{"formula": "reaction Al(CH3CH(CH2)CH3)3* → Al(CH3CH(CH2)CH3)2* + CH3CH(CH2)CH3* on Al-terminated γ-TiAl(110)", "xc": "harmonic transition-state theory on optB88-vdW//rev-vdW-DF2", "remark": "the same calculation in rev-vdW-DF2 missed its lab check on barriers", "base-10 logarithm of the forward reaction rate constant in s⁻¹ at 200 °C": 13.0, "base-10 logarithm of the forward reaction rate constant in s⁻¹ at 300 °C": 13.0, "base-10 logarithm of the forward reaction rate constant in s⁻¹ at 400 °C": 13.0, "log₁₀(k_−1/s⁻¹), reverse step, per site with θ = 1 for each reacting adsorbate, T = 300 °C": 8.2, "log10 of the reactive sticking coefficient at 300 °C": 0.0}